Formula & Symmetry & Case & Method & Result \\
\hline
Ta$_{2}$WGe$_{6}$ & #21 & - & RPBE & density of electronic states g(E) within roughly 0.2 eV on either side of the Fermi level 0.319 states/eV per atom \\
Bi$_{2}$FeAlO$_{6}$ & #148 & -1% (0001) biaxial strain & DFT-PBEsol & magnetization M 0.50 Bohr magnetons per atom \\
Nb$_{4}$VC$_{2}$N$_{3}$ & #187 & - & DFT-PBE & density of electronic states g(E) within roughly 0.2 eV on either side of the Fermi level 0.510 states/eV per atom \\
Tl6NbAsSe8 & P-43m & -3% biaxial strain in the (001) plane, other dimensions held & PET-OMAD-S (machine-learned potential) & total energy per atom referenced to zero strain 8.715 meV per atom; mean biaxial stress (tension positive) -1.802 GPa \\